First-principles data

DFT (LDA) run on CsCl-type HgLa(1 1 0) surface (Pm-3m), 11.1 Å thick layer (remark: doubtful: it includes the strain energy of another functional's geometry) finished: surface energy = 0.86 J/m²
DFT-PBE run on Ge3N4 (germanium nitride), film, in (0001) orientation,, with a thickness of about 8 Å finished: CBM depth below vacuum = 5.24 eV
DFT-PBE run on MoN2Nb(11-20) surface (P-6m2), 4.3 Å thick layer finished: mean density of states in a window of roughly ±0.2 eV centred on E_F = 0.610 states/eV per atom
PBE+D3(BJ) run on ordered MoSe1.75Te0.25 (Pm) finished: theoretical widest DOS gap near the Fermi level E_F = 0.661 eV, theoretical highest occupied to lowest unoccupied eigenvalue gap = 0.661 eV
DFT (LDA) run on AuAlTe2 (P3m1), (11-20) surface, 4.4 Å film finished: ionization potential = 5.44 eV
LDA+SOC run on ordered GaTe0.5S0.5 (R3m), 2D form, number of layers: 2 (remark: doubtful) finished: workfunction = 5.35 eV
DFT-PBE run on L10 GaMn(1 1 0) surface (P4/mmm), 11.5 Å thick layer finished: net magnetization = 1.40 μB/atom
DFT-r2SCAN run on HfZr2N3 (C2/m), (010) surface, 4.8 Å film finished: workfunction = 3.35 eV
DFT (LDA) run on CdSiAs2 (R3m) finished: mean density of states in a window of roughly ±0.2 eV centred on E_F = 0.305 states/eV per atom, mean Fermi velocity ⟨v_F⟩ = 3.807 10⁵ m/s
DFT-r2SCAN run on AgAl2Co(1 1 0) surface (P4/mmm), 8.1 Å thick layer (remark: doubtful) finished: surface energy = 1.61 J/m²
DFT-PBE run on Al2As2GaP (P3m1) finished: formation energy per atom = -0.50 eV/atom
DFT-PBE run on ZrGeO4 (zirconium germanate) (Cmmm), (0 1 0)-oriented surface, 10.0 Å thick layer finished: theoretical energy gap = 0.55 eV